DFT results

We ran GGA-PBEsol on CMn₂SiZr [Cmcm, no. 63] (ferromagnetic configuration) and found that its calculated E_g is 0.0 eV.